Within rev-vdW-DF2, the reaction N2H4* + F* → NH2NH* + HF* on Mo(110) precovered with 7.1 F per nm² (1.12 nm² cell) (remark: this method missed its lab check on clean surfaces' barriers; the layer rearranges into a higher form than its reference, and a lower one may exist) is found to have a transition-state energy relative to the separately adsorbed reactants of 0.77 eV and a transition-state destabilisation relative to the clean surface, both energies referenced to the gas (positive = less stable) of 0.20 eV.
(CH3)2NNH2* + O* → CH3N(CH2)NH2* + OH* on Ru(0001) was studied in rev-vdW-DF2 (remark: this method missed its lab check), where its transition-state energy relative to the separately adsorbed reactants equals 1.38 eV.